First-principles data

4H-SiC in P63mc, Mn on C's site, 4H polytype, quasi-cubic (k) C site, charge +1, 2 unpaired electrons, Mn relaxed off the site, like an interstitial beside a vacancy / HSE (remark: from a small supercell, whose images affect the defect strongly) / distance r(Mn–Si) to the 3 nearest Si atoms adjacent to Mn or to its site before relaxation: 2.14 angstrom / spring constant for stretching between manganese and each of the 3 closest silicon atoms adjacent to it or to its initial position: 14.5 eV/Å² / shortest Mn–C distance among the neighbors of Mn and of its initial site: 2.25 angstrom / Mn–C bond-stretching force constant (closest C atom among the neighbours of Mn and of its original site): 3.6 eV/Å² / interatomic distance from Mn to each of its 2nd to 3rd nearest C among the neighbours of Mn and of its original site: 2.31 angstrom / spring constant for stretching between manganese and each of the 2nd through 3rd closest carbon atoms adjacent to it or to its initial position: 2.2 eV/Å²